Within HSE, a 2D slab of CdMn2Br6 is found to have a calculated widest gap near the Fermi level of 4.204 eV, a calculated gap between filled and empty levels of 4.204 eV and a largest spin moment on one atom of 4.572 μB.